Simulation summary

Q: What does HSE06 give for Ag₂HgTiS₄ in #82?
A: The calculated E_gap is 1.66 eV.

Q: What does HSE06 give for Nb2NClF6 in Pma2?
A: The calculated E_gap is 2.64 eV.

Task: estimate the HSE06 result for lutetium borate in #63.
Answer: calculated E_gap 6.05 eV

Q: What does an optimally tuned hybrid with spin-orbit coupling give for CuInSi₂As₄ in #82?
A: The calculated E_gap is 1.24 eV.